{"formula": "thermally activated molybdenum ALD on (110)-oriented Mo with (η6-C6H5Me)2Mo in the first half-cycle and H2O in the second", "case": "doses: 10 Pa for 2 s then 100 Pa for 10 s, with 5 s purges", "xc": "a mean-field microkinetic model on rev-vdW-DF2 (worse than guessing on published processes)", "remark": "this model missed its lab check; the model has no sink for the precursor's carbon, so any that stays limits growth; saturation is unsure, as dense layers rebuild the surface; no growth of Mo, with solid MoC favoured; that may be false, as this functional puts deposition too far uphill", "net Mo atom uptake per ALD cycle at 300 °C [atoms/nm²]": 0.0071}
{"formula": "MoSi2 growth on Si-terminated h-MoSi2(10-11) by thermal ALD with sequential MoCl5 and SiH3Cl pulses", "case": "doses: 10 Pa for 2 s then 100 Pa for 10 s, with 5 s purges", "xc": "a mean-field microkinetic model on r2SCAN+rVV10//rev-vdW-DF2 (worse than guessing on published processes)", "remark": "this model missed its lab check; some by-products' volatility is assumed; saturation is unsure, as dense layers rebuild the surface; no growth of MoSi2; that may be false, as this functional puts deposition too far uphill; the amount may depend on the film's assumed reach", "net Mo atom uptake per ALD cycle at 200 °C [atoms/nm²]": -0.0096, "net Si atom uptake per ALD cycle at 200 °C [atoms/nm²]": -0.021, "net Mo atom uptake per ALD cycle at 300 °C [atoms/nm²]": -0.061, "net Si atom uptake per ALD cycle at 300 °C [atoms/nm²]": -0.12}